{"compound": "triclinic C12H14CoN4O6", "space_group": "P-1", "method": "r2SCAN+rVV10", "C24 [GPa]": 2.5, "C25 [GPa]": -4.0, "C26 [GPa]": -3.8, "C34 [GPa]": -0.8, "C35 [GPa]": -14.1, "C36 [GPa]": -5.5}
{"compound": "HfNiSi", "space_group": "F-43m", "method": "DFT-r2SCAN", "energy separation between the two highest valence bands [eV]": 0.00}
{"compound": "orthorhombic Sm2O2(CO3)", "space_group": "Cmcm", "method": "DFT-r2SCAN", "energy separation between the two highest valence bands [eV]": 0.06}
{"compound": "tetragonal Hf2FeNiBi2", "space_group": "I-42d", "method": "DFT-r2SCAN", "compression modulus [GPa]": 131}